DFT results

| Compound | Space group | Method | Result |
|---|---|---|---|
| CaGaSb | Pnma, No. 62 | r2SCAN+rVV10 | n(Ga 4s) per atom summed over filled states 1.5; occupied Ga 4s band center relative to the valence band maximum -6.06 eV; n(Ga 4p) per atom summed over filled states 2.3; occupied Ga 4p band center relative to the valence band maximum -3.15 eV; n(Sb 5s) per atom summed over filled states 1.5; occupied Sb 5s band center relative to the valence band maximum -9.76 eV |
| Sr8Ga2Al | C2/m | r2SCAN meta-GGA | n(Ga 4s) per atom summed over filled states 1.7; Ga 4s-band center vs. EF (occupied states) -5.55 eV; n(Ga 4p) per atom summed over filled states 3.7; Ga 4p-band center vs. EF (occupied states) -0.89 eV; n(Al 3p) per atom summed over filled states 3.5; Al 3p-band center vs. EF (occupied states) -0.90 eV |
| Ca6Ag2P | P2_1/c, No. 14 | r2SCAN meta-GGA | n(Ag 4d) per atom summed over filled states 9.9; Ag 4d-band center vs. EF (occupied states) -4.98 eV; n(P 3p) per atom summed over filled states 5.0; P 3p-band center vs. EF (occupied states) -2.52 eV |
| Fe3Co5 | Im-3m, No. 229 | r2SCAN meta-GGA | n(Fe 3d) per atom summed over filled states 6.7; Fe 3d-band center vs. EF (occupied states) -3.46 eV; n(Co 3d) per atom summed over filled states 7.7; Co 3d-band center vs. EF (occupied states) -3.12 eV |
| MgZn2-type ThTc2 | - | r2SCAN meta-GGA | n(Th 6d) per atom summed over filled states 2.9; Th 6d-band center vs. EF (occupied states) -2.53 eV; n(Th 5f) per atom summed over filled states 0.6; Th 5f-band center vs. EF (occupied states) -1.50 eV; n(Tc 4d) per atom summed over filled states 6.0; Tc 4d-band center vs. EF (occupied states) -2.32 eV |
| Rb2Mg(H2P2O7)2·2H2O | P-1, No. 2 | r2SCAN meta-GGA | n(Rb 4p) per atom summed over filled states 6.0; occupied Rb 4p band center relative to the valence band maximum -7.96 eV; n(H 1s) per atom summed over filled states 0.4; occupied H 1s band center relative to the valence band maximum -6.79 eV; n(P 3p) per atom summed over filled states 1.1; occupied P 3p band center relative to the valence band maximum -5.10 eV |
| Sr6BiSb2P | P21/c | r2SCAN+rVV10 | n(Bi 6s) per atom summed over filled states 1.8; occupied Bi 6s band center relative to the valence band maximum -9.53 eV; n(Bi 6p) per atom summed over filled states 5.0; occupied Bi 6p band center relative to the valence band maximum -0.81 eV; n(Sb 5s) per atom summed over filled states 1.8; occupied Sb 5s band center relative to the valence band maximum -7.87 eV |
| Y3Ga4Al4 | Immm, No. 71 | r2SCAN meta-GGA | n(Al 3p) per atom summed over filled states 2.1; Al 3p-band center vs. EF (occupied states) -3.82 eV |
| ScHfRuIr | F-43m, No. 216 | r2SCAN meta-GGA | n(Ir 5d) per atom summed over filled states 8.0; Ir 5d-band center vs. EF (occupied states) -3.66 eV |
| V6CrMn2 | C2/m, No. 12 | r2SCAN meta-GGA | n(V 3d) per atom summed over filled states 4.0; V 3d-band center vs. EF (occupied states) -1.47 eV; n(Cr 3d) per atom summed over filled states 5.1; Cr 3d-band center vs. EF (occupied states) -2.02 eV; n(Mn 3d) per atom summed over filled states 5.8; Mn 3d-band center vs. EF (occupied states) -2.22 eV |
| La2Bi4O9 | P-3c1, No. 165 | r2SCAN meta-GGA | n(La 5d) per atom summed over filled states 1.2; occupied La 5d band center relative to the valence band maximum -3.34 eV; n(La 4f) per atom summed over filled states 0.2; occupied La 4f band center relative to the valence band maximum -2.28 eV; n(Bi 6s) per atom summed over filled states 1.8; occupied Bi 6s band center relative to the valence band maximum -8.94 eV |
| Ba2Rh3AgSn4 | P-4m2, No. 115 | r2SCAN meta-GGA | n(Sn 5s) per atom summed over filled states 1.5; Sn 5s-band center vs. EF (occupied states) -7.48 eV; n(Sn 5p) per atom summed over filled states 2.9; Sn 5p-band center vs. EF (occupied states) -2.60 eV |
| CaMnAmTiO6 | Pc, No. 7 | r2SCAN+U | n(Ti 3d) per atom summed over filled states 1.9; occupied Ti 3d band center relative to the valence band maximum -4.94 eV; n(O 2p) per atom summed over filled states 5.0; occupied O 2p band center relative to the valence band maximum -4.08 eV |
| BaFe2O(BO3)2 | R32, No. 155 | r2SCAN+U | n(O 2p) per atom summed over filled states 5.1; occupied O 2p band center relative to the valence band maximum -2.60 eV |
| IrGa3 | Imm2 | r2SCAN meta-GGA | n(Ir 5d) per atom summed over filled states 8.0; Ir 5d-band center vs. EF (occupied states) -3.45 eV; n(Ga 4s) per atom summed over filled states 1.1; Ga 4s-band center vs. EF (occupied states) -6.70 eV; n(Ga 4p) per atom summed over filled states 2.0; Ga 4p-band center vs. EF (occupied states) -4.47 eV |
| CaLa2Cu2Zn2Si4 | Immm, No. 71 | r2SCAN meta-GGA | n(Zn 3d) per atom summed over filled states 9.9; Zn 3d-band center vs. EF (occupied states) -7.93 eV; n(Si 3p) per atom summed over filled states 3.5; Si 3p-band center vs. EF (occupied states) -2.78 eV |
| SrIr2Sn2 | I4/mmm, No. 139 | r2SCAN meta-GGA | n(Ir 5d) per atom summed over filled states 8.2; Ir 5d-band center vs. EF (occupied states) -2.68 eV; n(Sn 5s) per atom summed over filled states 1.5; Sn 5s-band center vs. EF (occupied states) -8.15 eV; n(Sn 5p) per atom summed over filled states 3.0; Sn 5p-band center vs. EF (occupied states) -3.53 eV |
| SrCoZnGe2 | I-4m2, No. 119 | r2SCAN meta-GGA | n(Co 3d) per atom summed over filled states 7.8; Co 3d-band center vs. EF (occupied states) -2.34 eV; n(Zn 3d) per atom summed over filled states 9.9; Zn 3d-band center vs. EF (occupied states) -7.76 eV; n(Ge 4s) per atom summed over filled states 1.6; Ge 4s-band center vs. EF (occupied states) -8.89 eV |
| Sr3Ca2YTe6 | C2/m, No. 12 | r2SCAN+rVV10 | n(Y 4d) per atom summed over filled states 2.1; n(Te 5s) per atom summed over filled states 1.8; Te 5s-band center vs. EF (occupied states) -12.25 eV; n(Te 5p) per atom summed over filled states 5.2; Te 5p-band center vs. EF (occupied states) -3.83 eV |
| CsTlZn2Cl8 | R-3 | r2SCAN+rVV10 | n(Cs 5p) per atom summed over filled states 6.0; occupied Cs 5p band center relative to the valence band maximum -6.01 eV; n(Tl 6s) per atom summed over filled states 1.0; occupied Tl 6s band center relative to the valence band maximum -6.63 eV; n(Tl 6p) per atom summed over filled states 1.3; n(Zn 3d) per atom summed over filled states 10 |
| Hf2Zr4C3Sb3 | C2/c, No. 15 | r2SCAN meta-GGA | n(Hf 5d) per atom summed over filled states 3.0; n(Zr 4d) per atom summed over filled states 3.0; n(C 2p) per atom summed over filled states 3.3; C 2p-band center vs. EF (occupied states) -3.45 eV; n(Sb 5s) per atom summed over filled states 1.6; Sb 5s-band center vs. EF (occupied states) -9.92 eV |
| CoPt3 | Pmmm, No. 47 | r2SCAN meta-GGA | n(Co 3d) per atom summed over filled states 7.6; Co 3d-band center vs. EF (occupied states) -2.82 eV; n(Pt 5d) per atom summed over filled states 9.0; Pt 5d-band center vs. EF (occupied states) -3.51 eV |
| VBSe3 | R-3, No. 148 | r2SCAN+rVV10 | n(V 3d) per atom summed over filled states 3.7; V 3d-band center vs. EF (occupied states) -1.71 eV; n(B 2p) per atom summed over filled states 2.4; n(Se 4p) per atom summed over filled states 4.3; Se 4p-band center vs. EF (occupied states) -2.75 eV |
| AuCdSb | F-43m, No. 216 | r2SCAN meta-GGA | n(Au 5d) per atom summed over filled states 9.7; Au 5d-band center vs. EF (occupied states) -5.35 eV; n(Cd 4d) per atom summed over filled states 10; Cd 4d-band center vs. EF (occupied states) -9.52 eV; n(Sb 5s) per atom summed over filled states 1.9; Sb 5s-band center vs. EF (occupied states) -9.74 eV |